compound, space group, system, functional, E_surf [J m⁻²]
Rb2LiVS4 (010), No. 70, 9.8 Å slab, HSE06, 0.2